First-principles data

a-InGaZnO (In:Ga:Zn = 3:1:2), H atom (neighbours Ga at 1.60 Å (which has 3 O), In at 2.22 Å (4 O), In at 2.39 Å (5 O); nearest O at 2.49 and 2.71 Å) at an O vacancy holding one H (charge -1; as H on metal; the missing O was bonded to 3 In and 1 Ga; nearest metals In at 2.0 Å, Ga at 2.1 Å, In at 2.2 Å, In at 2.2 Å and Zn at 3.3 Å) | LAK on r2SCAN geometries (remark: such values missed their lab check, which had only other elements; a learned potential made the glass; it may ionize in a larger cell; metals trap two of the electrons, and in HSE06 such forms are almost never as stable as charge +1) | electric quadrupole coupling constant C_Q of the ²H nucleus 0.071 MHz | electric-field-gradient (EFG) asymmetry η 0.32
a-InGaZnO (In:Ga:Zn = 1:2:1), Ga atom (with a share of the trapped electrons; neighbours O at 1.84, 1.85 and 2.04 Å; nearest metal In at 2.71 Å; 2.52 Å from the defect) at interstitial H (charge -1; as a hydroxyl; nearest metals Ga at 2.4 Å, Ga at 2.5 Å, In at 3.1 Å, Ga at 3.3 Å and Ga at 3.3 Å) | r²SCAN (remark: a learned potential made the glass; metals trap two of the electrons, and in HSE06 such forms are almost never as stable as charge +1; includes a lasting rearrangement of the glass) | increase in s-electron count within the atomic sphere relative to the same atom without the defect 0.09
amorphous In-Ga-Zn oxide (In:Ga:Zn = 2:1:1), O atom (bonded to 3 In and 1 Zn; to 4 In without the defect; 2.43 Å from the defect) at an O vacancy holding two H (charge 0; as two H on metals; the missing O was bonded to 3 In; nearest metals In at 1.9 Å, In at 2.1 Å, In at 2.3 Å, In at 3.1 Å and Ga at 3.4 Å) | r²SCAN (remark: not checked against measurements; a learned potential made the glass; with the core hole its sign may differ) | initial-state O 1s core-level binding energy shift relative to the O average in the defect-free film -0.16 eV | change in the atom's initial-state O 1s binding energy on introducing the defect -0.46 eV
GaN, Ca_Ga–As_N complex, charge +2, spin 1/2, about C1 symmetry, nucleus: Ga with 3 N at 1.90 to 1.94 Å and 1 As at 2.38 Å, 2.38 Å from the atom with the most spin | r2SCAN on HSE06 geometries | CQ(⁶⁹Ga) 31.1 MHz | atomic spin population (Voronoi partitioning) 0.039 electrons